Simulation summary

When In<sub>2</sub>GaAl<sub>2</sub>P<sub>5</sub> in Cm is calculated with DFT (PBEsol), the calculated energy gap is 1.0 eV.
We ran HSE03 on a two-dimensional crystal of ordered SnS<sub>0.5</sub>Se<sub>0.5</sub> in P2<sub>1</sub>/m (2 monolayers) and found that its calculated direct band gap is 1.344 eV.
We ran DFT (PBEsol) on a neutral Cl vacancy in Sr3AsCl3 in Pm-3m (28-atom cell) and found that its net magnetic moment of the simulation cell (spin only) is 1 Bohr magnetons and its maximum site-projected spin moment is 0.026 Bohr magnetons.
When the (110) surface plane of TiTaSi<sub>4</sub> in F222 (film 6.2 angstroms in thickness) is calculated with r2SCAN+rVV10, the mean density of states in a window of roughly ±0.2 eV centred on E<sub>F</sub> is 0.578 states/eV per atom.